Computed values

PBEsol predicts that Zr_Sc in Ga2CuSc [P4/mmm] (site fraction 1/8) has a substitution energy of -0.16 eV.